| crystal | space group | case | method | remark | result |
|---|---|---|---|---|---|
| amorphous In-Ga-Zn oxide (In:Ga:Zn = 2:3:1) | - | O atom (bonded to 3 Ga; 1.97 Å from the defect) at an O vacancy holding two H (charge +2; as one H on metal and a hydroxyl; the missing O was bonded to 2 In and 2 Ga; nearest metals Ga at 1.9 Å, Ga at 2.4 Å, In at 2.5 Å, In at 3.0 Å and In at 3.4 Å) | DFT-r2SCAN | such values missed their lab check; a learned potential made the glass | ¹⁷O quadrupolar coupling constant C_Q 4.70 MHz; ηQ 0.43 |
| bare W(110) | - | N atom (in C2H6N; bonded to 2 C, and to 2 W of the surface) of the adsorbed product of the step Ta(NMe2)5 → Ta(NMe2)4* + NMe2*, coverage 0.88 per nm² | r2SCAN ΔSCF on r2SCAN+rVV10 geometries | its lab check passed, but had no case like this; the product may have lower forms | N 1s core-level binding energy relative to EF (calibrated against one experimental peak) 398.77 eV |
| WSi2 | I4/mmm, no. 139 | vacancy-mediated migration of potassium, on Si's site, paired with a vacancy of Si, rich limits set by the pure elements or spontaneous vacancies, ignoring other compounds | PBEsol on r2SCAN geometries | the same calculation in r2SCAN missed its lab check; may not be converged with the cell's size; diffusion in real samples may be far faster | Q with thermal equilibrium vacancies (W-rich limit) 1.95 eV; Q with thermal equilibrium vacancies (Si-rich limit) 2.62 eV |
| single Zr atom on Se-deficient freestanding monolayer 1T-HfSe2, one Se atom removed from the top surface | - | where it lands from above | r2SCAN+rVV10 | - | Bader charge on the Zr atom 0.74 e; atomic moment of zirconium by Hirshfeld analysis 1.06 μB; total spin magnetic moment 2 μB; minimum Zr–Se separation 2.66 Å; minimum Zr–Hf separation 2.95 Å |
| Si2N2O | Cmc21 | N on O's site next to O on N's site, charge -1, spin 1/2, about C1 symmetry, nucleus: N with 3 Si at 1.72 to 1.75 Å, 1.75 Å from the atom with the most spin, the lower in isotropic coupling's size of 2 such | r2SCAN on HSE06 geometries | this charge is never the stable one; in a test radical the isotropic part was over 25% off the all-electron value | ¹⁴N Fermi contact hyperfine constant 26.2 MHz; dipolar hyperfine coupling T of ¹⁴N (A∥ = A_iso + 2T) 2.86 MHz |
| MgZn3Se4 | P-43m, no. 215 | Si_Se, an ordered alloy | DFT-r2SCAN | the spin is unsure | number of unpaired electrons in the +4 charge state 0.0; number of unpaired electrons in the +2 charge state 0.0; number of unpaired electrons in the +1 charge state 1; number of unpaired electrons in the -1 charge state 1; number of unpaired electrons in the -2 charge state 0.0; Si site-projected magnetic moment inside the PAW augmentation sphere, defect charge +1 0.19 μB |
| the reaction Al(CH3)2Cl* → Al(CH3)Cl* + CH3* on Al/Ni-terminated NiAl(110) precovered with 8.5 CO per nm² | - | 0.94 nm² cell | rev-vdW-DF2 | this method missed its lab check on clean surfaces' barriers; the barrier may be too high, as the path starts above the reactants' lowest state | energy barrier for the surface reaction from the adsorbed initial state 0.75 eV |
| V_Ga near the SiO2/Al0.25Ga0.75N interface on the polar faces of Al0.25Ga0.75N | - | 1.2 Å into the Al0.25Ga0.75N from interface 2, the N face, (000-1), of Al0.25Ga0.75N against SiO2, at a site bonded to 4 N, Fermi level at the VBM of Al0.25Ga0.75N, against α-Ga | DFT-r2SCAN | one site in one model; the defect moves or rebonds away from this site; not converged with the cell's size; an unsure charge correction; not checked against measurements | E_form(q = -3) 10.48 eV |
| dissociation of adsorbed CH2CHCH into adsorbed CHCHCH and H on Ni/Si-terminated NiSi(010) (b < a < c setting) | - | - | rev-vdW-DF2 | not checked against measurements | ΔE_rxn (species adsorbed separately) 0.12 eV |
| gas-phase oxidative addition TaHCp2 + GeH4 → TaH2(GeH3)Cp2 | - | - | ωB97M-V on a saddle from the learned potential OrbMol-v2 | not checked against measurements; DFT didn't confirm this saddle; strong spin-orbit coupling is left out | transition-state electronic energy relative to the separated reactants, triplet path, step 2 of 2 146.2 kJ mol⁻¹ |
| subsurface interstitial H under the Ru(10-10) surface | - | the most weakly bound atom of an adsorbed layer of 10.1 H atoms/nm² (7 per cell), with the others left on the surface, most stable site up to 2.15 Å deep | rev-vdW-DF2 | - | vertical offset of H above the highest atoms of the clean substrate -1.33 Å; closest hydrogen–ruthenium contact distance 1.83 Å; nearest-neighbor H–H distance between this atom and the rest of the layer 3.20 Å; H Bader charge -0.15 e |
| the reaction RhF6* → RhF5* + F* on Si-terminated MnP-type RhSi(011) (axes b < a < c) precovered with 7.6 I per nm² | - | 1.58 nm² cell | optB88-vdW//rev-vdW-DF2 | the same calculation in rev-vdW-DF2 missed its lab check on clean surfaces' barriers; the layer rearranges into a higher form than its reference, and a lower one may exist | energy barrier for the surface reaction from the adsorbed initial state 0.26 eV; change in transition-state energy from the clean surface, with both energies relative to the gas 2.04 eV |
| luzonite Ga3AlAs4 | P-43m, no. 215 | Au_i, an ordered alloy, with the pure elements as reservoirs | r2SCAN with HSE06 band edges | a lower state may be missing; not checked against measurements | formation energy with the Fermi level at midgap 2.52 eV; most stable charge state with the Fermi level at midgap 1 e |
| α-Al2O3 | - | nearest-neighbor Hf_Al–Mg_Al pair, in its lowest form at each charge | DFT-r2SCAN | not checked against measurements | lowest eigenvalue of the elastic dipole tensor in charge state 0 (positive for lattice expansion) 20.1 eV; P2 (q = 0), elastic dipole tensor eigenvalue with P1 ≤ P2 ≤ P3 (positive for expansion) 22.7 eV; maximum eigenvalue of the elastic dipole tensor Pij for q = 0 (positive = expansive) 24.5 eV |
| c-Si | - | nearest-neighbor B_Si–Se_Si pair, net spin 0 μB at charge +1 and 1 μB at charge 0 | HISS | such barriers missed their lab check, and real ones can be far lower | Marcus activation energy for electron capture by the defect in charge state +1 0.38 eV |
| amorphous In-Ga oxide (In:Ga = 1:1) | - | O atom (bonded to 2 In and 1 Ga; to 3 In and 1 Ga without the defect; 3.33 Å from the defect) at interstitial H (charge -1; as a hydroxyl; nearest metals In at 2.4 Å, Ga at 2.6 Å, In at 2.8 Å, Ga at 3.1 Å and Ga at 3.3 Å) | HSE06 on r2SCAN geometries | such values missed their lab check; a learned potential made the glass; metals trap two of the electrons, and in HSE06 such forms are almost never as stable as charge +1 | ¹⁷O quadrupolar coupling constant C_Q 5.76 MHz |